Simulation summary

At the r²SCAN-D4//ωB97X-D3(BJ) level, the gas-phase dissociative electron attachment e⁻ + GeHMe → GeMe⁻ + H (remark: not checked against measurements) shows a thermochemical onset at 0 K of 1.86 eV.
According to DFT (PBEsol), rutile TiO2 with 2 Ga for Ti and 1 O vacancy in 8 formula units (lowest arrangement found, (110) film clamped to the lattice of MoO2, space group P1, the ideal rutile cell's axes a ≤ b) (remark: not checked against measurements; for one orientation of the dopants; the cell is polar, so this may be a frozen ferroelectric's response; undoped rutile TiO2 comes out much too soft; includes local shifts around the defects) has an ionic contribution to the polarization based on formal charges of 7.1 μC cm⁻².